formula, symmetry, system, functional, remark, result
ZrC, Fm-3m, "indium impurity atoms dissolved, rich limits from the elemental reference phases or the onset of spontaneous vacancy formation, neglecting secondary compound phases", RPBE on r2SCAN geometries, not checked against measurements, "equilibrium E_a for interstitial diffusion from the ground-state site, Zr-rich 6.84 eV; equilibrium E_a for interstitial diffusion from the ground-state site, C-rich 7.47 eV"
TiSi2, Cmcm, "dissolved Co, rich limits set by the pure elements or spontaneous vacancies, ignoring other compounds", r²SCAN, not checked against measurements, "equilibrium E_a for interstitial diffusion from the ground-state site, Ti-rich 4.24 eV; equilibrium E_a for interstitial diffusion from the ground-state site, Si-rich 3.84 eV"
TiB2, P6/mmm, "tantalum impurity atoms dissolved, rich limits from the elemental reference phases or the onset of spontaneous vacancy formation, neglecting secondary compound phases", r²SCAN, not checked against measurements; may not be converged with the cell's size; this route is in doubt, "equilibrium E_a for interstitial diffusion from the ground-state site, Ti-rich 14.52 eV; equilibrium E_a for interstitial diffusion from the ground-state site, B-rich 17.89 eV"
IrO2, P42/mnm, "sodium impurity atoms dissolved, rich limits from the elemental reference phases or the onset of spontaneous vacancy formation, neglecting secondary compound phases", PBEsol on r2SCAN geometries, not checked against measurements, "equilibrium E_a for interstitial diffusion from the ground-state site, Ir-rich 1.93 eV; equilibrium E_a for interstitial diffusion from the ground-state site, O-rich 4.59 eV"
Ti, P63/mmc, dissolved Be, r²SCAN, this method missed its lab check, "equilibrium interstitial diffusion activation energy Q, measured from its lowest-energy site 1.88 eV"
RuSi, Pm-3m, "dissolved Cd, rich limits set by the pure elements or spontaneous vacancies, ignoring other compounds", r²SCAN, not checked against measurements; this route is in doubt, "equilibrium E_a for interstitial diffusion from the ground-state site, Ru-rich 9.48 eV; equilibrium E_a for interstitial diffusion from the ground-state site, Si-rich 9.21 eV"
Ta4N5, I4/m, "tungsten impurity atoms dissolved, rich limits from the elemental reference phases or the onset of spontaneous vacancy formation, neglecting secondary compound phases", optB86b-vdW on r2SCAN geometries, not checked against measurements, "equilibrium E_a for interstitial diffusion from the ground-state site, Ta-rich 5.36 eV; equilibrium E_a for interstitial diffusion from the ground-state site, N-rich 7.92 eV"
Zr, P63/mmc, lithium impurity atoms dissolved, RPBE on r2SCAN geometries, the same calculation in r2SCAN missed its lab check, "equilibrium interstitial diffusion activation energy Q, measured from its lowest-energy site 1.83 eV"